Computed values

InAl$_{5}$As$_{3}$Bi$_{3}$ [P3m1] by PBEsol -> volume 28.1 Å³/atom
AlZn$_{2}$RbS$_{4}$ [I$\bar{4}$2m] by vdW-DF-cx -> calculated E$_{g}$ 1.38 eV
Bi$_{3}$Sr$_{6}$IBr$_{2}$ [C2/m], biaxial ε$_{∥}$ = +3%, (001) plane by PBEsol -> strain energy 8.490 meV/atom, average in-plane stress (σ$_{xx}$ + σ$_{yy}$)/2 (tensile > 0) 1.168 GPa
Zn$_{2}$MgBeTe$_{4}$ [P$\bar{4}$2m] by WC -> hole effective mass (harmonic mean over directions) 0.345 m₀
Au2Cu3In [P-6m2], on the lattice of Au2Ag3In by PBEsol (remark: doubtful: a control may not isolate what it is meant to, or may not be quite as described) -> c-axis resistivity scaling figure of merit (ρ$_{0λ}$) 14.32 10⁻¹⁶ Ω m²
MgCa$_{2}$Te$_{2}$S [Immm] by r²SCAN -> a 4.176 angstrom, b-axis length 6.229 angstrom, lattice parameter c 12.76 angstrom, crystallographic density D$_{x}$ 3.918 g/cm3, average nearest-neighbor distance 2.864 angstrom
SnHfS$_{4}$ [C2/m] by r²SCAN+D3(BJ) -> a 12.11 angstrom, b-axis length 3.636 angstrom, lattice parameter c 6.378 angstrom, crystallographic density D$_{x}$ 5.097 g/cm3, average nearest-neighbor distance 2.544 angstrom, average nearest-neighbor distance around S (CN = 3) 2.562 angstrom
SrMgO2 [P3121] by r²SCAN -> average electron effective mass 0.41 m₀
YFrSe$_{2}$ [R$\bar{3}$m], uniaxial strain ε = -0.8% along [11$\bar{2}$0] by r²SCAN+SOC -> strain energy 0.379 meV/atom, applied uniaxial stress (σ > 0 for tension) -0.459 GPa
Be$_{3}$Cd$_{2}$S$_{3}$Se$_{2}$ [R3m] by r²SCAN -> formation energy from the elements -0.81 eV atom⁻¹
Ca2MgPd2 [C2/m] by PBEsol -> volume 22.0 Å³/atom
Al$_{2}$Co$_{7}$ [P$\bar{3}$m1] by PBEsol -> calculated E$_{g}$ 0.00 eV